Calculated properties

compound	system	method	remark	log10(equilibrium coverage) of the molecularly adsorbed species at 250 °C, as a fraction of sites and with reactions neglected
amorphous Al2O3 with 7.2×10¹⁴ OH/cm²	butanoic acid adsorbed, cell footprint 1.11 nm², gas pressure set to 10 Pa	transition-state theory on HSE06-D3(BJ)//r2SCAN+rVV10	not checked against measurements; one patch of a glass that a learned potential made; the slab has a lower form	-0.6
amorphous SiO2 with 4.1×10¹⁴ OH/cm²	RuO4 adsorbed on a full inhibitor layer of octylphosphonic acid (bound by OctPO3H2 + OH* → PC8H18O3* + H2O; 4.1 per nm²), cell footprint 1.45 nm², gas pressure set to 10 Pa	transition-state theory on r2SCAN+rVV10	not checked against measurements; one patch of a glass that a learned potential made; the slab has a lower form; with estimated vibrations	-6.5
bare Mo(110)	triethylaluminium adsorbed on a full inhibitor layer of (dimethylamino)trimethylsilane (bound by SiMe3(NMe2) → SiC5H14N* + ½ H2; 2.0 per nm²), less one molecule per cell,, 1.54 nm² cell, gas at 10 Pa	transition-state theory on rev-vdW-DF2//r2SCAN+rVV10	not checked against measurements; with estimated vibrations	0.0
bare TiN(100)	(benzene)(1,3-cyclohexadiene)ruthenium adsorbed on a full inhibitor layer of aniline (bound by aniline → C6H6N* + ½ H2; 4.5 per nm²), 1.78 nm² cell, gas at 10 Pa	transition-state theory on r2SCAN+rVV10	not checked against measurements; with estimated vibrations	-9.2